Calculated properties

We ran GGA-PBEsol on the (10-10) Cu2LaMg surface (space group P6_3/mmc) (4.0 Å thick film) and found that its surface energy per unit area is 1.30 J/m^2.

We ran EAM (force field) on Al3Ni3Co2 (space group Amm2) (remark: doubtful: it relaxed to a cell whose proportions differ from the given one's by over 8%) and found that its transverse sound velocity v_t of the polycrystalline aggregate is 3.342 km/s and its θ_D from the mean sound velocity is 492.0 K.

We ran HSEsol on the (100) Ni3Pt4Fe surface (space group I4/mmm) (9.5 Å thick film) and found that its mean density of states in a window of roughly ±0.2 eV centred on E_F is 0.291 states/eV per atom, its spin polarization P close to the Fermi level is -35.34 % and its largest atomic spin magnetic moment is 3.741 μB.

When the (110) surface of GaTaO4 (space group C2/m) (3.6 Å film) is calculated with SCAN, the VBM depth below vacuum is 7.63 eV.

When Pt3Ni4 (space group R-3m) is calculated with SOGGA, the mean density of states in a window of roughly ±0.4 eV centred on E_F is 1.508 states/eV per atom, the spin polarization P close to the Fermi level is -46.44 % and the largest atomic spin magnetic moment is 0.688 μB.

When the (111) Ni8N surface (space group Fm-3m) (8.2 Å thick film) is calculated with HISS, the theoretical band gap is 0.00 eV.

We ran r²SCAN on B20 iron germanide (space group P2_13) and found that its a-axis length is 4.720 Å, its D_calc is 8.114 g/cm3, its average nearest-neighbor distance ⟨d_NN⟩ is 2.370 Å and its mean interatomic distance between germanium and its 13 nearest neighbouring atoms is 2.712 Å. In the lab, it shows a = 4.7 Å (B20).

We ran HSE06 on a sheet of CoTeMoO6 (space group P2_12_12) (layer count 1) (remark: not the ground state; doubtful: it includes the strain energy of another functional's geometry) and found that its formation energy from the elements is -1.53 eV per atom.

We ran optB88-vdW on AlAgAuY (space group F-43m) (remark: doubtful: it includes the strain energy of another functional's geometry) and found that its formation energy from the elements is -0.60 eV per atom.

We ran HSE06 on the (100) Rb3O4F surface (space group I4/mmm) (4.0 Å thick film) (remark: doubtful: it includes the strain energy of another functional's geometry) and found that its surface energy per unit area is 0.21 J/m^2.

When the (11-20) Zr4Sb2AsP surface (space group P-3m1) (3.8 Å thick film) is calculated with SOGGA, the theoretical band gap is 0.00 eV.

We ran r²SCAN on AlCr (space group Imma) (remark: doubtful: it includes the strain energy of another functional's geometry) and found that its formation energy from the elements is 0.01 eV per atom.

When SnAg6Mg8 (space group R-3) is calculated with GGA-PBEsol, the lowest zone-center optical phonon frequency (negative if imaginary) is 47.60 cm-1.

We ran PBEsol+D3 on a neutral lead vacancy in a sheet of ZnPbTe2 (36-site supercell) and found that its net μ_spin per cell is 1.943 μB and its largest atomic spin magnetic moment is 0.445 μB.

We ran MACE-MPA-0 (machine-learned potential) on the (100) surface of WRu3 (space group I4/mmm) (5.7 Å film) and found that its surface energy per unit area is 3.08 J/m^2.

We ran HSE06 on Nb6TeSe (space group Pm-3) and found that its theoretical band gap is 0.00 eV.

We ran MVS on VNbCa3O8 (space group Cm) (remark: doubtful) and found that its conduction-band effective mass is 4.49 m_e.

We ran N12 on InSnSe3 (space group P-1) (remark: doubtful: the average over energy may be far from the value at the Fermi level itself, and can even change the other way) and found that its mean density of states in a window of roughly ±0.4 eV centred on E_F is 0.227 states/eV per atom.

We ran HISS on the (0001) surface of Au3Al2 (space group R-3m) (10.3 Å film) and found that its theoretical band gap is 0.00 eV.

When the (100) Cu5Pd7 surface (space group C2/m) (3.6 Å thick film) is calculated with r2SCAN+SOC (remark: doubtful), the mean density of states in a window of roughly ±0.2 eV centred on E_F is 1.138 states/eV per atom.

When Ta4Ti3HfSi4 (space group Amm2) is calculated with r²SCAN, the mean interatomic distance between hafnium and its 5 nearest neighbouring atoms is 2.709 Å.

We ran r2SCAN+D3(BJ) on a sheet of CuTeSeCl (space group P2_1/c) (layer count 2) and found that its conduction band minimum below the vacuum level is 4.42 eV.

When the (001) Ga4CoCa surface (space group Pmma) (6.8 Å thick film) is calculated with r²SCAN, the average nearest-neighbor distance ⟨d_NN⟩ is 2.537 Å, the film thickness measured between the outermost atomic centers is 5.227 Å and the shortest nearest-neighbor distance is 2.308 Å.

We ran GGA-PBEsol on Fe2NiGa (space group I4/mmm) and found that its a-axis length is 3.473 Å, its unit-cell parameter c is 7.521 Å, its D_calc is 8.788 g/cm3, its average nearest-neighbor distance ⟨d_NN⟩ is 2.456 Å and its shortest nearest-neighbor distance is 2.456 Å.

We ran HSE06 on a cadmium substitutional on copper (site 2 of 3) in Cu2O3 (copper(III) oxide) (space group Cmmm) (substitution level 1/12) and found that its net μ_spin per cell is 3.128 μB and its largest atomic spin magnetic moment is 0.506 μB.

When ZrCr5MoP4 (space group Amm2) is calculated with GGA-PBEsol, the D_calc is 6.816 g/cm3, the average nearest-neighbor distance ⟨d_NN⟩ is 2.337 Å, the a-axis length is 3.208 Å, the lattice parameter b is 7.123 Å, the unit-cell parameter c is 12.18 Å and the mean interatomic distance between chromium and its 4 nearest neighbouring atoms is 2.329 Å.

When a sheet of WTa4Se10 (space group Cm) (layer count 2) is calculated with MS-B86bl, the mean density of states in a window of roughly ±0.2 eV centred on E_F is 0.483 states/eV per atom.

We ran HSE06 on BiYSe (space group P4/nmm) (remark: doubtful: it includes the strain energy of another functional's geometry) and found that its formation energy from the elements is -1.39 eV per atom.

When the (110) surface of Ti3PN (space group Cmcm) (12.1 Å film) is calculated with GGA-PBEsol, the surface energy per unit area is 2.59 J/m^2.

We ran MEAM (force field) on CoMn2Fe6 (space group R-3) and found that its volume is 11.8 Å³ per atom.

We ran LDA on the (010) Mg3SSe2 surface (space group Cc) (18.6 Å thick film) (remark: doubtful: it includes the strain energy of another functional's geometry) and found that its surface energy per unit area is 0.68 J/m^2.

We ran r²SCAN on the (100) surface of Fe2Ge (space group I4/mmm) (7.6 Å film) and found that its mean density of states in a window of roughly ±0.2 eV centred on E_F is 0.525 states/eV per atom, its spin polarization P close to the Fermi level is -27.12 % and its largest atomic spin magnetic moment is 2.920 μB.